r2SCAN with independent particles and HSE06's gap gives Rb2Mg2SbAs (P4mm) (gap: HSE06, wavelength: 589, thickness: 500) a polarization-dependent absorption edge shift of 0.49 eV, an optical absorption coefficient α at 589 nm of 2.55 per μm, a photovoltaic efficiency limit for an absorber thickness of 500 nm of 24.6 % and an electronic contribution to the relative permittivity at the independent-particle level of 6.82.